Computed values

| Compound | System | Functional | Remark | Free surface segregation energy E_seg (bulk Ru interstitial reference, most stable site on either fracture surface, exothermic negative) [eV] |
|---|---|---|---|---|
| nitrogen at the (10-12)[1-210] symmetric tilt grain boundary in hcp ruthenium | one segregated atom for every 0.69 nm² of boundary | DFT (r2SCAN) | not checked against measurements | -2.76 |